amorphous In-Ga-Zn oxide (In:Ga:Zn = 1:3:2), O atom (bonded to 2 Ga and 1 Zn at 1.91 to 2.01 Å), defect-free, quenched sample 8 by HSE06 on r2SCAN geometries (remark: such values missed their lab check; a learned potential made the glass) => nuclear quadrupole coupling constant C_Q of ¹⁷O 3.70 MHz
[CH3][N]1[SiH]2[N]([CH3])[C]12[CH3] adsorbed on Ni(111) by rev-vdW-DF2 (remark: some starts fell apart, so it may be short-lived) => C–C bond distance in the adsorbate 1.49 Å
beta-silicon carbide, platinum interstitial defect, in the q = +2 charge state by DFT-PBEsol (remark: from a small supercell, whose images affect the defect strongly) => separation between platinum and its 4th closest neighboring carbon atom 2.45 Å, bond-stretching force constant k between Pt and its 4th closest C atom 3.2 eV/Å², d(Pt–Si) for the 3rd nearest Si atom 2.46 Å, Pt–Si bond-stretching force constant k (3rd closest Si atom) 6.5 eV/Å²
hydroxylated monoclinic HfO2(-111) surface (2.3 terminal OH/nm², 2.3 bridging OH/nm²), C atom (in C2H7N, which has no bond to the surface; bonded to 3 H and N; one of 2 alike) of reacted Zr(NMe2)4 (split into C6H18N3Zr (on Hf and O) and C2H7N (with H from the slab, with no bond to the surface)), surface concentration Γ = 0.76 nm⁻² by PBEsol ΔSCF on r2SCAN+rVV10 geometries (remark: not checked against measurements; other products may be lower) => C 1s BE shift relative to the average over 8 C atoms with 3 H and one N neighbor in free Zr(NMe2)4 molecules -0.17 eV
interstitial Ru inside the layer in free-standing monolayer 2H-WS2 by DFT-HSE06 (remark: the same atoms are lower as another defect; such sites, shapes and spins missed their lab check) => μ_spin, net, at charge +1 1 μB, d(Ru–S) to the nearest neighbour at q = +1 2.20 Å, Bader partial charge on the Ru atom, cell charge +1 0.25 e, μ_spin, net, at charge 0 2 μB, d(Ru–S) to the nearest neighbour at q = 0 2.21 Å, Bader partial charge on the Ru atom, cell charge 0 0.26 e
SiO2 on Si0.75Ge0.25(110) strained to Si, O atom (bonded to 2 Si at 1.61 Å with an angle of 140°; 3.8 Å from the defect's centre; 3.5 Å into the amorphous SiO2 from the interface) at a Si dangling bond (backed by three Si, a centre of the Pb family) with added F (charge 0; 0.3 Å into the Si0.75Ge0.25 from the interface) in a stack by PBEsol ΔSCF on HSE06 geometries (remark: atoms' shifts narrowly missed their lab check; one small model of the interface) => O 1s core-level shift relative to the same atom in the defect-free structure -0.07 eV, initial-state contribution to the O 1s core-level shift relative to the same atom without the defect -0.10 eV, screening part of the defect-induced O 1s core-level shift (same atom, with vs. without the defect) 0.03 eV
hydroxylated wurtzite ZnO(0001) surface with 5.6 OH per nm² in bridge sites, C atom (in CHO2; bonded to H and 2 O) of the adsorbed product of the step OH* + HCOOH → O2CH* + H2O, surface concentration Γ = 0.92 nm⁻² by r2SCAN+rVV10 (remark: the slab has an unscreened polarization field; the product may have lower forms) => length of the C–H bond 1.11 Å, shortest C-O bond distance 1.25 Å, longest C–O bond 1.26 Å, height above the topmost non-hydrogen atom of the adsorbate-free surface 1.2 Å
H-covered Ge(001)-2×1, reaction Cl(g) + H* → HCl(g) (abstraction by a radical) at a surface Ge atom, 2.56 nm² cell by rev-vdW-DF2//r2SCAN+rVV10 (remark: not checked against measurements; an electron probably moves on adsorption; other bonds change too; the surface has already gained unpaired spins) => adsorption energy before reaction, E(adsorbed) − E(separated) -1.89 eV
amorphous multicomponent oxide with In, Ga and Zn cations in a mole ratio of 3:2:1, O atom (bonded to 3 In and 1 Ga; 2.76 Å from the defect) at an O vacancy holding two H (charge 0; as two H on metals; the missing O was bonded to 1 In, 1 Ga and 1 Zn; nearest metals Ga at 1.8 Å, Zn at 1.9 Å, In at 2.2 Å, Ga at 3.2 Å and Ga at 3.5 Å) by HSE06 on r2SCAN geometries (remark: such values missed their lab check; a learned potential made the glass) => nuclear quadrupole coupling constant C_Q of ¹⁷O 2.07 MHz
gaseous Co(EtCp)F, name: (ethylcyclopentadienyl)fluorocobalt by ωB97M-V without VV10//ωB97X-D3(BJ) (remark: not checked against measurements) => mean electronic polarisability at zero frequency 14.8 Å³
In-Zn-O in the amorphous phase (In:Zn at. ratio 2:1), O atom (bonded to 3 In and 1 Zn at 1.94 to 2.50 Å), pristine structure from quench run 7 by HSE06 on r2SCAN geometries (remark: such values missed their lab check; a learned potential made the glass) => nuclear quadrupole coupling constant C_Q of ¹⁷O -2.55 MHz
decomposition of Al(C2H5)3* to Al(C2H5)2* + C2H5* on the (110) face of CoAl terminated by both aluminum and cobalt and carrying 14.3 Al adatoms per square nanometer, lateral cell area: 0.91 nm² by r2SCAN+rVV10//rev-vdW-DF2 (remark: the same calculation in rev-vdW-DF2 missed its lab check on clean surfaces' barriers; an adsorbed state may be short-lived; it may split as it lands; the saddle has no imaginary mode on a rigid slab; the slab's lower magnetic state isn't used) => Ea from the adsorbed reactant 0.02 eV
europium-doped HfO2 in the polar Pca2_1 phase, Eu on 12.5% of cation sites with compensating V_O on 3.12% of O sites, σ = 0, one Hf28Eu4O62 SQS supercell, coherent polarization reversal with polar/spacer layer exchange by DFT-PBEsol (remark: the same calculation in r2SCAN+rVV10 missed its lab check; real films switch at far lower fields) => homogeneous-switching coercive field from the path's steepest slope, forward 9.2 MV/cm, intrinsic Ec from the steepest slope of the path (backward) 1.7 MV/cm
F out-diffusion at the Al-terminated γ-TiAl(110) surface, indices of the four-atom cell, the most weakly bound atom of an adsorbed layer of 4.4 F atoms/nm² (3 per cell), with the others left on the surface, from its most stable site 2.15 to 5 Å deep to that up to 2.15 Å deep by rev-vdW-DF2 (remark: not checked against measurements; not the effective barrier, as the route passes a lower minimum that would trap the atom) => energy of the saddle point relative to the starting site, without zero-point energy 0.42 eV
interstitial Al in amorphous GeS2, q = +1, midgap Fermi level, mean over the most stable site in each supercell by DFT-r2SCAN (remark: not checked against measurements; a learned potential made the glass; the guest binds to a flaw of the glass in some cells) => insertion energy relative to bulk Al -2.35 eV, solution energy with a gas-phase Al atom as reference -5.93 eV
reaction of the OH⁻ anion with GeH2(SiH3)–SiH3 (model compound for SiGe) that cleaves the Ge–Si linkage in water, 1 M etchant, +2 explicit H2O, direct reaction, no adduct formed by ωB97M-V/SMD//B3LYP-D4 (remark: this method missed its lab check; ωB97M-V's barriers for Ge and SiGe are far above those from measured etch rates) => maximum Gibbs energy rise from the reactants or any minimum to a later transition state at 25 °C 104.1 kJ mol⁻¹, log10 of the reaction rate per bond in 1/s from the Eyring equation at 25 °C with 1 M etchant -5.5, Eyring log(k2/M⁻¹ s⁻¹) per bond at 25 °C and infinite dilution -5.5
amorphous multicomponent oxide with In, Ga and Zn cations in a mole ratio of 2:3:1, O atom (bonded to 2 In and 1 Ga; to 2 In, 1 Ga and 1 Zn without the defect; 2.87 Å from the defect) at interstitial H (charge -1; as a hydroxyl; nearest metals Ga at 2.5 Å, In at 2.7 Å, In at 2.8 Å, In at 3.0 Å and Ga at 3.0 Å) by DFT-r2SCAN (remark: such values missed their lab check; a learned potential made the glass; it may ionize in a larger cell; metals trap two of the electrons, and in HSE06 such forms are almost never as stable as charge +1) => nuclear quadrupole coupling constant C_Q of ¹⁷O 5.78 MHz, electric field gradient asymmetry parameter 0.70
ScAl2 (Fd-3m), isolated [110] wire in vacuum, 0.46 nm in diameter,, periodic Al3Sc2 cell of 5 atoms, current parallel to the wire, at 300 K by PBEsol on rescaled r2SCAN geometries (remark: not checked against measurements) => ballistic conductance 1.36 G₀, ballistic Landauer conductance per cross-sectional area G/A 0.633 ×10¹⁵ S/m², ballistic conductance per unit area relative to bulk 1.16, electrical conductivity normalized to the bulk value for the same constant relaxation time 0.923, majority-spin fraction of the ballistic conductance 32 %
an Al vacancy near the interface of pseudomorphic Al0.5Ga0.5N on GaN(0001), 6.0 Å into the Al0.5Ga0.5N from interface 2, the N face, (000-1), of GaN against Al0.5Ga0.5N, at a site bonded to 4 N by DFT-HSE06 (remark: one site in one model) => integrated spin density in charge state -3 0.00 μB, closest N–N distance across the vacancy at charge -3 3.54 Å
a-Al2O3-coated a-InGaZnO4, Ga atom (bonded to 6 O at 1.88 to 2.11 Å; bonded to the added O; 5.4 Å into the amorphous InGaZnO4 from the interface) at interstitial O (charge -2; 6.4 Å into the amorphous InGaZnO4 from the interface) in a stack by r2SCAN ΔSCF on HSE06 geometries (remark: atoms' shifts narrowly missed their lab check; one small model of the interface; includes a wider rearrangement of the stack) => Ga 2p core-level shift with respect to the mean binding energy in the interior of a-InGaZnO4 without the defect -0.89 eV
interstitial Ti in amorphous LaAlO3, q = 0, average of the lowest-energy sites of the cells by DFT-r2SCAN (remark: this method missed its lab check; a learned potential made the glass; charge or spin leaves the guest in some cells) => first-neighbour distance of the Ti atom 1.93 Å
conversion of adsorbed Mo((CH3)3CN)2(N(CH3)2)2 into Mo((CH3)3CN)2(CH3NCH2)(N(CH3)2) and an H atom, both adsorbed, on molybdenum (110) precovered by 24.0 B atoms per square nanometre, lateral cell area: 1.75 nm² by optB88-vdW//rev-vdW-DF2 (remark: the same calculation in rev-vdW-DF2 missed its lab check on clean surfaces' barriers; the search may have missed a lower arrangement of the layer; the products may have a lower form, or attract) => Ea,rev (from separately adsorbed products) 0.93 eV
non-crystalline LaAlO3, reaction La-O + H2 → La-H + H-O of one molecule with one La-O bond, for one 2.64 Å La–O linkage taken as typical, its attacked La having 7 bonds to O and its outgoing O having 2 to Al and 1 to La, at 92° and 113° to the linkage by PBE0-D3(BJ) on r2SCAN+rVV10 geometries (remark: the same calculation in r2SCAN+rVV10 missed its lab check on reaction energies; a learned potential made the glass; other bonds change too; the search is unsure in glasses with a metal; the attacked bond doesn't fully break) => reaction energy relative to the gas-phase molecule and the pristine glass (negative = exothermic) 1.36 eV
Si-substituted Pca2₁ Hf0.75Zr0.25O2, 6.25% of cation sites, σ = 0, one Hf23Zr7Si2O64 SQS supercell, coherent polarization reversal with polar/spacer layer exchange by DFT (LDA) (remark: not checked against measurements) => ferroelectric switching energy barrier 72.4 meV per formula unit, energy of the polarization-reversed state with respect to the starting state, for a fixed dopant arrangement 0.3 meV per formula unit, ½ΔP on switching, c-axis component 45.2 μC cm⁻²